Calculated properties

- Au grain-boundary diffusion in fcc Cu along the Σ5 (210)[001] symmetric tilt boundary: r²SCAN (remark: this method missed its lab check) segregation energy from the energetically most favorable site in bulk copper (negative if exothermic) -0.61 eV